First-principles data

tetragonal ErNbSi (P4/nmm, tetragonal) by PET-OMat-S (machine-learned potential) → c11 110.5 GPa, c12 114.6 GPa, c13 68.39 GPa, c33 164.7 GPa, c44 56.26 GPa